First-principles data

According to RPBE-D3//r2SCAN+rVV10, atomic H adsorbed on β-Si3N4(0001) with 6.0 Si-H and 6.0 NH per nm² (coverage 0.67 per nm²) (remark: not checked against measurements) has an adsorption energy (negative if bound) of -0.09 eV and an adsorption energy (against half a free H2 molecule) of 2.20 eV.
At the HSE06-D3//r2SCAN+rVV10 level, CHF3 on chlorinated rutile TiO2(110) (2.6 terminal Cl and 2.6 bridging Cl per nm²) (coverage 0.87 per nm², intact) (remark: not checked against measurements; depends on the slab's thickness) shows an adsorption energy (negative if bound) of -0.51 eV.
According to r2SCAN+rVV10//rev-vdW-DF2, SiHBr3 adsorbed on the (10-12) facet of NbSi2 with Si as the terminating layer (remark: the same calculation in rev-vdW-DF2 missed its lab check; some starts fell apart, so it may be short-lived) has an adsorption energy (negative if bound) of -0.46 eV and a formation energy (against HBr(g), SiH4(g) and H2(g)) of -2.87 eV.
According to rev-vdW-DF2//r2SCAN+rVV10, Si3H8 adsorbed on the α-cristobalite SiO2 (101) surface (4.9 single silanols nm⁻²) (coverage 0.61 per nm², intact) (remark: the same calculation in r2SCAN+rVV10 missed its lab check) has an adsorption energy (negative if bound) of -0.43 eV.
At the r2SCAN+rVV10 level, N,N'-dimethyl-2,4-pentanediimine (enamine) adsorbed on bare Cu(111) (coverage 1.14 per nm², intact) (remark: this method missed its lab check) shows an adsorption energy (negative if bound) of -1.48 eV.
At the RPBE//rev-vdW-DF2 level, adsorbed CO on Mo(110) with preadsorbed O at 8.0 atoms/nm² (1.12 nm² cell) (remark: the same calculation in rev-vdW-DF2 missed its lab check on clean surfaces) shows an adsorption energy (negative if bound) of -0.99 eV and a change in adsorption energy from the clean surface (positive if weaker) of 0.46 eV.
According to RPBE//rev-vdW-DF2, CH3CH(CH3)NCHCH3* on Al/Ni-terminated NiAl(110) (remark: the same calculation in rev-vdW-DF2 missed its lab check) has an adsorption energy (negative if bound) of -0.02 eV and a formation energy (against CH4(g), NH3(g) and H2(g)) of 5.22 eV.
At the r2SCAN+rVV10 level, the SiH3(NiPr2)/C54-TiSi2(001) adsorption system with a bare substrate (coverage 0.64 per nm², intact) (remark: not checked against measurements; the thin slab distorts; the surface is metastable, as it has a lower form; a bond of the surface opens) shows an adsorption energy (negative if bound) of -1.54 eV.